Computed values

Calculations on LaNaOSe (R3m, no. 160) with GGA-PBE (remark: doubtful: the cell is unstable against strain in DFT) yield a K0 of 40 GPa. Calculations on the (10-10) surface of TaN (P63/mmc) (7.5 Å film) with SevenNet-0 (machine-learned potential) yield a γ_surf of 1.44 J m-2. Calculations on a rhombohedral cadmium metatitanate(10-11) slab (slab thickness = 4.3 Å) with r²SCAN yield an electron affinity (EA) of 3.33 eV. With GGA-PBE, we obtain for a B20 rhodium monogermanide(001) slab (slab thickness = 7.3 Å) (remark: doubtful: it includes the strain energy of another functional's geometry) a γ_surf of 1.06 J m-2. Calculations on magnesium zinc oxide (Mg4Zn3O7) (C2/m, no. 12) with rigid-ion Morse (force field) yield a K0 of 177 GPa. With SevenNet-0 (machine-learned potential), we obtain for the (100) face of ruthenium palladium nickel germanide (RuPd2NiGe2) (P4/nmm, no. 129) (slab thickness = 5.5 Å) a γ_surf of 1.38 J m-2. Calculations on ordered Hf0.5Zr0.5N (P4/mmm, no. 123) with r²SCAN yield a density of states within about 0.4 eV of the Fermi energy of 0.312 states/eV per atom and a mixing energy relative to HfN and ZrN in the Fm-3m structure of 4.422 meV atom⁻¹. With GGA-PBEsol, we obtain for the (110) surface of FeTi2S2Se2 (C2/m) (9.7 Å film) (remark: doubtful) an average nearest-neighbor distance of 2.293 Å, a slab thickness between the outermost nuclei of 8.823 Å and a minimum interatomic distance of 2.130 Å.